r2SCAN+rVV10 predicts that C9H7ClN2S2 (P21) has a gap slope with pressure of -92.2 meV/GPa, a calculated gap slope with log volume of 0.97 eV, a calculated least direct gap slope with log volume of 0.99 eV and a hydrostatic bulk modulus of 10.5 GPa.

DFT-r2SCAN predicts that orthorhombic CeNiC2 (Amm2) has a states at the Fermi level per eV per atom of its element (Ce 5d) of 0.62, a states at the Fermi level per eV per atom of its element (Ce 4f) of 0.50, a states at the Fermi level per eV per atom of its element (Ni 3d) of 0.35 and a states at the Fermi level per eV per atom of its element (C 2p) of 0.12.